Within DFT-PBE, Co$_{12}$La$_4$Ge (space group Im$\bar{3}$m) is found to have a formation energy per atom of 0.03 eV per atom. Within DFT-PBE, PtBaSb (space group P$\bar{6}$m2) is found to have a formation energy per atom of -0.89 eV per atom. Ta5Al2C3 (space group R-3m) was studied in SevenNet-l3i5 (machine-learned potential), where its formation energy per atom equals -0.59 eV per atom. Within TPSS, hafnium monosilicide (space group Cmmm) is found to have a formation energy per atom of -0.51 eV per atom. Experiment gives HfSi (Pnma) a formation enthalpy of -142 kJ/mol (298 K).